Calculated properties

Calculations on Ti on Si's site at the 30° Shockley partial in silicon (space group Fd-3m, no. 227) (Burgers vector 1/6⟨112⟩, line along ⟨110⟩, glide plane (111), core structure: glide set, with its core atoms paired along the line, one defect per 15.4 Å of line) with r²SCAN yield a distance from Ti to its nearest atom (in the bulk, charge 0) of 2.5 Å, a Löwdin charge of Ti (in the bulk, charge 0) of 0.92 e and a relaxation volume (in the bulk, charge 0) of 9.2 Å³.
Calculations on Ti on Ir's site at the 1/2⟨110⟩ edge dislocation in Ir (space group Fm-3m) (Burgers vector 1/2⟨110⟩, line along ⟨112⟩, glide plane (111), one defect per 9.4 Å of line) with GGA-PBEsol yield a distance from Ti to its nearest atom (at the core) of 2.54 Å, a Löwdin charge of Ti (at the core) of 0.32 e, a distance of its best site from the core's centre of 1.3 Å and an excess Voronoi volume of its best site in the clean core of 5.8 %.
With GGA-PBEsol, we obtain for Ti on Ta's site at the 1/2⟨111⟩ edge dislocation in tantalum (space group Im-3m, no. 229) (Burgers vector 1/2⟨111⟩, line along ⟨112⟩, glide plane (110), one defect per 8.0 Å of line) a distance from Ti to its nearest atom (in the bulk) of 2.84 Å and a Löwdin charge of Ti (in the bulk) of 0.39 e.
Calculations on Ti on Ga's site at the threading screw (c-type) dislocation in gallium nitride (space group P63mc, no. 186) (Burgers vector [0001], line along [0001], lowest core structure found, one defect per 10.4 Å of line) with r²SCAN yield a distance from Ti to its nearest atom (in the bulk, charge +1) of 1.93 Å and a Löwdin charge of Ti (in the bulk, charge +1) of 1.34 e.
Calculations on Ti on Co's site at the basal ⟨a⟩ edge dislocation in cobalt (space group P63/mmc, no. 194) (Burgers vector 1/3⟨11-20⟩, line along ⟨1-100⟩, glide plane (0001), one defect per 8.7 Å of line) with RPBE yield a distance from Ti to its nearest atom (in the bulk) of 2.56 Å, a Löwdin charge of Ti (in the bulk) of 0.12 e and a Hirshfeld moment of Ti (in the bulk) of 0.71 μB.
With r²SCAN, we obtain for Ti on Si's site at the C core of the Frank partial of vacancy type in silicon carbide (space group P63mc, no. 186) (4H polytype, Burgers vector 1/4[0001], line along ⟨11-20⟩, fault plane (0001), lowest core structure found, one defect per 12.3 Å of line) a distance from Ti to its nearest atom (at the core, charge 0) of 1.97 Å, a Löwdin charge of Ti (at the core, charge 0) of 1.15 e, a distance of its best site from the core's centre (charge 0) of 2.4 Å and an excess Voronoi volume of its best site in the clean core (charge 0) of 10.4 %.